Computed values

| Compound | Space group | Case | Functional | Remark | Result |
|---|---|---|---|---|---|
| YGa2 | P6/mmm, no. 191 | - | vdW-DF-cx | - | density of states N(E) averaged over approximately E_F ± 0.2 eV 0.412 states/eV per atom; mean Fermi velocity ⟨v_F⟩ 6.373 10⁵ m/s |
| ordered Ta0.75Nb0.25C | Pm-3m, no. 221 | +1.6% biaxial strain in the (001) plane | PBEsol | doubtful: it includes the strain energy of another functional's geometry | strain energy E_s 23.32 meV per atom |